First-principles data

PBE+D3 gives Be$_{2}$TeSe (space group P-4m2) (remark: doubtful: it includes the strain energy of another functional's geometry) a ΔE$_{mix}$ vs. F-43m BeTe and F-43m BeSe of 33.82 meV/atom.